{"compound": "Nb2O3(CO3)2", "space_group": "C2/m, monoclinic", "method": "HSE", "computed direct gap Eg^dir [eV]": 4.26, "computed fundamental gap including spin–orbit effects [eV]": 3.69}
{"compound": "InAlSe2", "space_group": "C2/c, monoclinic", "method": "HSE", "computed direct gap Eg^dir [eV]": 1.73}
{"compound": "trippkeite CuAs2O4", "method": "r2SCAN+U+rVV10", "computed direct gap Eg^dir [eV]": 2.37}
{"compound": "10H-SiC", "space_group": "P3m1, trigonal", "method": "HSE", "computed direct gap Eg^dir [eV]": 4.12, "lab value": "SiC (3C, F-43m): smallest direct gap = 5.8 eV (X5v-X1c critical point transition, assigned with band calculation, reflectivity)"}
{"compound": "ZnBe4Te5", "space_group": "I-4, tetragonal", "method": "HSE", "computed direct gap Eg^dir [eV]": 3.28, "computed fundamental gap including spin–orbit effects [eV]": 2.45, "density [g/cm³]": 5.22, "decomposition energy ΔEd (compound minus competing phases) [meV/atom]": 10}
{"compound": "HoMo2SbO9", "space_group": "C2/c, monoclinic", "method": "HSE", "remark": "4f levels left out", "computed direct gap Eg^dir [eV]": 4.25, "computed fundamental gap including spin–orbit effects [eV]": 4.21}
{"compound": "Na2DyReO6", "space_group": "P2_1/c, monoclinic", "method": "PBE0", "remark": "4f levels left out", "computed direct gap Eg^dir [eV]": 3.98}
{"compound": "Si15C17", "space_group": "P-42m, tetragonal", "method": "HSE", "computed direct gap Eg^dir [eV]": 2.20}
{"compound": "Ba3Sc2Te2O12", "space_group": "Pn-3m, cubic", "method": "HSE", "computed direct gap Eg^dir [eV]": 4.47}
{"compound": "FeB2", "space_group": "Pnma, orthorhombic", "method": "r²SCAN", "computed direct gap Eg^dir [eV]": 0.78}
{"compound": "Hf2GeSeS4", "space_group": "P2_1/m, monoclinic", "method": "HSE", "computed direct gap Eg^dir [eV]": 1.15, "computed fundamental gap including spin–orbit effects [eV]": 1.04}
{"compound": "Ca2Ta2O7", "space_group": "Fd-3m", "method": "PBE0", "computed direct gap Eg^dir [eV]": 4.61, "density [g/cm³]": 6.49, "decomposition energy ΔEd (compound minus competing phases) [meV/atom]": 15}
{"compound": "Mg3(BO3)2", "space_group": "R-3, rhombohedral", "method": "HSE", "computed direct gap Eg^dir [eV]": 7.55, "density [g/cm³]": 3.13, "lab value": "Mg3(BO3)2 (kotoite, Pnnm): density = 3.04 g/cm³"}
{"compound": "GeO", "space_group": "P2_12_12_1, orthorhombic", "method": "HSE", "computed direct gap Eg^dir [eV]": 1.68, "computed fundamental gap including spin–orbit effects [eV]": 1.67, "density [g/cm³]": 4.67, "decomposition energy ΔEd (compound minus competing phases) [meV/atom]": 177}
{"compound": "Ag2BeSiSe2S2", "space_group": "Pc, monoclinic", "method": "HSE", "computed direct gap Eg^dir [eV]": 2.97}
{"compound": "LiBiO2(OH)2", "space_group": "Pm, monoclinic", "method": "r2SCAN+rVV10", "computed direct gap Eg^dir [eV]": 1.45}